Computed values

DFT (r2SCAN) predicts that O_i diffusion in ZrB2 (zirconium boride) in P6/mmm (at the energy maximum along the (001) in-plane migration path, O 2-fold coordinated by B) has a minimum O-B distance of 1.41 Å, a d(O–nearest ideal B site) of 1.10 Å and a jump length of O of 1.18 Å.